First-principles data

C32H34N2O2S2 (space group P-1), at 3 GPa by HSE06+D3(BJ) (remark: doubtful: the cell isn't fully relaxed; without LO-TO splitting) => highest-frequency Γ mode without LO–TO splitting 3286 cm^-1
TiIr5 (space group F-43m) by SevenNet-l3i5 (machine-learned potential) (remark: without LO-TO splitting) => highest-frequency Γ mode without LO–TO splitting 214 cm^-1
Sc3Ag2Hg (space group P4/mmm) by DFT-HSE06 (remark: without LO-TO splitting) => highest-frequency Γ mode without LO–TO splitting 219 cm^-1
Lu3S4 (space group C2/m) by PET-OMat-S (machine-learned potential) (remark: without LO-TO splitting) => highest-frequency Γ mode without LO–TO splitting 332 cm^-1
Cd6SSe2Te3 (space group Pmm2) by DFT-r2SCAN (remark: without LO-TO splitting) => highest-frequency Γ mode without LO–TO splitting 259 cm^-1
YCu2Si (space group Cmcm) by PET-OMAD-S (machine-learned potential) (remark: without LO-TO splitting) => highest-frequency Γ mode without LO–TO splitting 331 cm^-1
ZnAg2Mn2O6 (space group R-3) by PET-OMat-S (machine-learned potential) (remark: without LO-TO splitting) => highest-frequency Γ mode without LO–TO splitting 532 cm^-1
LiScRhSb (space group F-43m) by DFT-HSE06 (remark: without LO-TO splitting) => highest-frequency Γ mode without LO–TO splitting 380 cm^-1
Hf4MnPd3 (space group P4/mmm) by PET-OMat-S (machine-learned potential) (remark: without LO-TO splitting) => highest-frequency Γ mode without LO–TO splitting 217 cm^-1
TaNbAsSb (space group Cm) by PET-MAD-S 1.6 (machine-learned potential) (remark: without LO-TO splitting) => highest-frequency Γ mode without LO–TO splitting 264 cm^-1
C2H8CdI2N4O2 (space group P21/c) by rVV10 (remark: without LO-TO splitting) => highest-frequency Γ mode without LO–TO splitting 3477 cm^-1
chalcopyrite CuTlTe2 by PET-MAD-S 1.6 (machine-learned potential) (remark: without LO-TO splitting) => highest-frequency Γ mode without LO–TO splitting 177 cm^-1